[r²SCAN] 4H-SiC(0001) with a HfPt3 overlayer: areal energy density of the interface = 1.47 J m⁻²
[r²SCAN] Ru on AlN(0001): areal energy density of the interface = 2.92 J m⁻²
[r²SCAN] ZrPt3 on Cd2SeTe(001): areal energy density of the interface = 1.35 J m⁻²
[r²SCAN] Zr2Ni on Si(110): areal energy density of the interface = -1.14 J m⁻²